DFT results

| crystal | symmetry | case | theory | remark | result |
|---|---|---|---|---|---|
| next CN adsorbed on the (0001) face of ruthenium with an existing adlayer of 3.9 CN/nm² | - | 1.02 nm² cell | r2SCAN+rVV10//rev-vdW-DF2 | the same calculation in rev-vdW-DF2 missed its lab check on clean surfaces | E_f [CH4(g)/NH3(g)/H2(g) reference] 2.40 eV; adsorption energy difference from the bare surface (positive if weaker) 0.59 eV |
| substitutional N at the O site in a-InGaZnO with In:Ga:Zn = 2:1:1 | - | mean over 3 sites with 3 In + 1 Zn around the defect's anion, Fermi level at the conduction band minimum, against ½N2 and ½O2 | DFT-HSE06 | a learned potential made the glass; not checked against measurements, and a related check on crystals missed | E_form, charge state -1 4.01 eV |
| amorphous In-Zn-O (In:Zn = 1:2) containing one interstitial O2 molecule | - | mean over sites beside voids, Fermi level at the conduction band minimum, against O2 gas | HISS | a learned potential made the glass; not checked against measurements, and a related check on crystals missed; without dispersion | E_form, charge state 0 1.26 eV; E_form, charge state -1 0.02 eV; E_form, charge state -2 -0.79 eV |
| F on O's site in amorphous InGaZnO4 (cooled at 270 K/ps) | - | at an O site originally bonded to Ga at 1.83 Å, Zn at 2.02 Å, In at 2.14 Å, In at 2.21 Å, Fermi level at the conduction band minimum, against ½F2 and ½O2 | DD-PBE0 | a learned potential made the glass; not checked against measurements; one site in one model; includes a lasting rearrangement of the glass | E_form, charge state -1 0.75 eV |
| substitutional N at the O site in a-InGaZnO with In:Ga:Zn = 1:4:1 | - | at an O site originally bonded to Ga at 1.82 Å, Zn at 1.96 Å, In at 2.08 Å, Fermi level at the conduction band minimum, against ½N2 and ½O2 | DD-PBE0 | a learned potential made the glass; not checked against measurements, and a related check on crystals missed; one site in one model | E_form, charge state +1 6.47 eV; E_form, charge state -1 3.58 eV |
| self-trapped holes (a peroxide at charge +2) in amorphous In-Ga-Zn oxide (In:Ga:Zn = 1:1:2) | - | on atoms within a few Å of an O site at the top of the valence band, originally bonded to Zn at 1.88 Å, Zn at 1.90 Å, Zn at 1.91 Å, Fermi level at the conduction band minimum, against the perfect film | HSE06 (relaxed in HSE06) | a learned potential made the glass; not checked against measurements, and a related check on crystals missed; one site in one model; includes a lasting rearrangement of the glass | E_form, charge state +2 3.70 eV |
| adsorbed Hf(HN(CH3)2)(NH2) on the mixed Hf–N-terminated (100) facet of HfN | - | - | RPBE//rev-vdW-DF2 | the same calculation in rev-vdW-DF2 missed its lab check; the program warned about an electronic state | formation energy relative to Hf(s), CH4(g), NH3(g) and H2(g) 2.13 eV |
| tantalum(III) nitride | P-62m, No. 189 | neutral tantalum monovacancy | DFT-r2SCAN | not checked against measurements | defect formation energy with the Ta chemical potential set to bulk Ta 2.78 eV |
| CHCHCHCHCHCH adsorbed on the Ni(111) surface | - | - | optB88-vdW//rev-vdW-DF2 | the same calculation in rev-vdW-DF2 missed its lab check | formation energy (reference species: CH4(g), H2(g)) 5.63 eV |
| CH3C(C)OH adsorbed on the Ir(211) surface | - | - | r2SCAN+rVV10//rev-vdW-DF2 | the same calculation in rev-vdW-DF2 missed its lab check | E_f [CH4(g)/H2O(g)/H2(g) reference] 2.33 eV |
| atomic O adsorbed on Mo(110) precovered with 5.3 Br per nm² | - | 1.12 nm² cell | optB88-vdW//rev-vdW-DF2 | the same calculation in rev-vdW-DF2 missed its lab check on clean surfaces | formation energy (reference species: H2O(g), H2(g)) -1.52 eV; adsorption energy difference from the bare surface (positive if weaker) 0.39 eV |
| single water molecule incorporated molecularly or as two hydroxyl groups in amorphous indium gallium zinc oxide (In:Ga:Zn = 1:3:2) | - | at a site beside a void where it rests at charge 0 as two hydroxyls, with O bonded to Zn at 2.03 Å, Zn at 2.07 Å, In at 2.17 Å, and O bonded to Zn at 1.98 Å, Ga at 2.03 Å, Fermi level at the conduction band minimum, against water vapour | DFT-r2SCAN | a learned potential made the glass; not checked against measurements, and a related check on crystals missed; without dispersion; one site in one model; includes a lasting rearrangement of the glass | E_form, charge state 0 -1.22 eV |